According to PET-OMat-S (machine-learned potential), Pb4CGe3 (space group Amm2) (remark: without LO-TO splitting) has an ω_max(Γ) of 393 cm-1.
According to PET-OMAD-S (machine-learned potential), bismuth (Bi) (space group I4_1/amd) (remark: without LO-TO splitting) has an ω_max(Γ) of 74 cm-1. When Bi (phase not stated) is measured, the highest zone-centre phonon is 97 cm⁻¹ (single crystal, A1g mode, Raman spectroscopy).